First-principles data

| Formula | Symmetry | System | Functional | Remark | Result |
|---|---|---|---|---|---|
| ZrSnS2Se2 | Cc, no. 9 | - | GGA-PBEsol | - | mean distance from Se to its 3 nearest neighbours 2.710 Å |
| CoCu2 | Cmcm, no. 63 | - | GGA-PBEsol | - | energy of formation 0.17 eV per atom |
| Ca2Mg4Se3S3 | P2/m, no. 10 | 1/1 superlattice | r²SCAN | - | hole mass (harmonic mean over directions) 0.484 m_e |
| Rb6TeSe5 | P31m | - | r²SCAN | - | energy of formation -1.09 eV per atom |
| HfNiCuAl | P-3m1 | - | r²SCAN | - | volume 14.6 Å³ per atom |
| HfZrNb4N2 | P2_1/m, no. 11 | 2/2 superlattice | PET-OMAD-S (machine-learned potential) | - | bulk modulus 177 GPa |
| SrCuAlN | P4/nmm, no. 129 | - | r²SCAN | doubtful | density of states within about 0.4 eV of the Fermi level 0.285 states/eV per atom |
| ordered YCd0.5Zn0.5 | Pmma, no. 51 | - | GGA-PBEsol | - | volume 23.4 Å³ per atom |
| LiLa2AuO2TeS | Pmm2, no. 25 | 1/1 superlattice | GGA-PBEsol | - | density 7.302 g/cm³; mean distance to the nearest neighbour 2.469 Å; lattice constant a 4.085 Å; lattice constant b 4.130 Å; lattice constant c 9.078 Å; mean distance from Te to its 4 nearest neighbours 2.790 Å |
| PbAt2 | - | two-dimensional structure, bilayer, one layer rotated by 180°, At over deeper-lying At | HSE | - | ionization potential 6.26 eV |
| Ga2AlBP3Sb | P3m1 | 1 + 1 superlattice | MACE-MPA-0 (machine-learned potential) | - | bulk modulus 76 GPa |
| AlGaTe3 | Pmm2, no. 25 | 2/2 superlattice | HSE | - | onset of strong absorption (10 per μm) 3.214 eV; reflectance at 589 nm 22.16 %; refractive index at 589 nm 2.779; extinction coefficient at 589 nm 0.001; refractive index at 193 nm 1.779; extinction coefficient at 193 nm 2.181 |